Calculated properties

[r²SCAN+rVV10] single W adatom on one pseudomorphic layer of Au grown on Ru(0001) (remark: functionals disagree on its spin; the added element's arrangement is assumed): dTS(ad–Au), shortest, lowest-barrier hop = 2.68 Å, adatom height at the transition state of the easiest hop, relative to the clean surface's outermost atom = 2.19 Å, q_Bader at the saddle point of the easiest hop = 0.55 e, absolute Hirshfeld spin moment of the adatom at the saddle point of the easiest hop = 4.07 μB